Calculations on Sc₂RuIr in P4/mmm with PBEsol yield a C13 of 113.8 GPa, a C33 of 284.4 GPa, a C44 of 68.81 GPa, an isotropic Poisson ratio (VRH) of 0.307, a polycrystalline longitudinal sound velocity of 5.234 km s⁻¹ and a polycrystalline transverse sound velocity of 2.763 km s⁻¹.

Calculations on Fr₂AgScBr₂Cl₄ in I4/mmm with PBEsol yield a C13 of 22.56 GPa, a C33 of 54.74 GPa, a C44 of 10.31 GPa, an isotropic Poisson ratio (VRH) of 0.333, a polycrystalline longitudinal sound velocity of 2.904 km s⁻¹ and a polycrystalline transverse sound velocity of 1.452 km s⁻¹.

With PBEsol, we obtain for Pt2AuCu in P4mm a C13 of 193.1 GPa, a C33 of 257.4 GPa, a C44 of 79.10 GPa, an isotropically averaged Drude plasma energy of 6.058 eV, an ab-plane unscreened plasma frequency of 6.535 eV and a Drude plasma frequency for light polarized along c of 4.968 eV.

With HSE06, we obtain for Zr2TiAu in P4/mmm a C13 of 103.6 GPa, a C33 of 167.7 GPa, a C44 of 76.78 GPa, an isotropic Poisson ratio (VRH) of 0.301, a polycrystalline longitudinal sound velocity of 4.702 km s⁻¹ and a polycrystalline transverse sound velocity of 2.510 km s⁻¹.

With PBEsol, we obtain for IrCuZnAl in I4̄m2 a C13 of 174.7 GPa, a C33 of 227.0 GPa, a C44 of 89.94 GPa, an isotropic Poisson ratio (VRH) of 0.347, a polycrystalline longitudinal sound velocity of 4.960 km s⁻¹ and a polycrystalline transverse sound velocity of 2.398 km s⁻¹.

With PBEsol, we obtain for Mg2AsSbO6 in R-3 a C13 of 80.60 GPa, a C33 of 187.3 GPa, a C44 of 64.27 GPa, an isotropic Poisson ratio (VRH) of 0.270, a polycrystalline longitudinal sound velocity of 7.037 km s⁻¹ and a polycrystalline transverse sound velocity of 3.948 km s⁻¹.

Calculations on NbRhIr₂ in P4/mmm with PBEsol yield a C13 of 231.8 GPa, a C33 of 519.6 GPa, a C44 of 246.9 GPa, an isotropic Poisson ratio (VRH) of 0.243, a polycrystalline longitudinal sound velocity of 5.996 km s⁻¹ and a polycrystalline transverse sound velocity of 3.494 km s⁻¹.

Calculations on Ba₂SrZn in P4mm with PBEsol yield a C13 of 7.12 GPa, a C33 of 21.60 GPa, a C44 of 10.20 GPa, an isotropically averaged Drude plasma energy of 3.170 eV, an ab-plane unscreened plasma frequency of 3.281 eV and a Drude plasma frequency for light polarized along c of 2.935 eV.

With GFN1-xTB (tight binding), we obtain for GaB3N3P in R3m a C13 of 97.24 GPa, a C33 of 541.5 GPa, a C44 of 112.5 GPa, an isotropic Poisson ratio (VRH) of 0.242, a polycrystalline longitudinal sound velocity of 9.594 km s⁻¹ and a polycrystalline transverse sound velocity of 5.598 km s⁻¹.

With PBEsol, we obtain for AgCd2AlSe4 in I-42m a C13 of 49.52 GPa, a C33 of 67.03 GPa, a C44 of 23.29 GPa, an isotropic Poisson ratio (VRH) of 0.364, a polycrystalline longitudinal sound velocity of 3.825 km s⁻¹ and a polycrystalline transverse sound velocity of 1.768 km s⁻¹.

With rVV10, we obtain for Na3Ca3AsSb2 in P-62m a C13 of 18.09 GPa, a C33 of 74.05 GPa, a C44 of 24.98 GPa, an isotropic Poisson ratio (VRH) of 0.214, a polycrystalline longitudinal sound velocity of 4.464 km s⁻¹ and a polycrystalline transverse sound velocity of 2.693 km s⁻¹.

With HSE06, we obtain for Ca₂CdZn₂Te₅ in I4̄m2 a C13 of 30.79 GPa, a C33 of 54.93 GPa, a C44 of 2.15 GPa and an isotropic Poisson ratio (VRH) of 0.422.

With PBEsol, we obtain for Ca₂SnTe₃ in P3̄m1 a C13 of 31.78 GPa, a C33 of 66.36 GPa, a C44 of 36.71 GPa, an isotropic Poisson ratio (VRH) of 0.253, a polycrystalline longitudinal sound velocity of 3.836 km s⁻¹ and a polycrystalline transverse sound velocity of 2.207 km s⁻¹.

Calculations on EuLaPd₂Sb₂ in P3̄m1 with PBEsol yield a C13 of 46.88 GPa, a C33 of 68.13 GPa, a C44 of 35.39 GPa, a highest spin magnetic moment among all atomic sites of 6.704 Bohr magnetons, an isotropic Poisson ratio (VRH) of 0.328 and a polycrystalline longitudinal sound velocity of 3.655 km s⁻¹.

Calculations on YZnIn2 in P4/mmm with PBEsol yield a C13 of 44.06 GPa, a C33 of 122.5 GPa, a C44 of 51.36 GPa, an isotropically averaged Drude plasma energy of 5.257 eV, an ab-plane unscreened plasma frequency of 5.301 eV and a Drude plasma frequency for light polarized along c of 5.167 eV.

Calculations on PbLa₂TiO₆ in R3̄ with PBEsol yield a C13 of 42.93 GPa, a C33 of 145.1 GPa, a C44 of 32.14 GPa, an isotropic Poisson ratio (VRH) of 0.321, a polycrystalline longitudinal sound velocity of 4.730 km s⁻¹ and a polycrystalline transverse sound velocity of 2.429 km s⁻¹.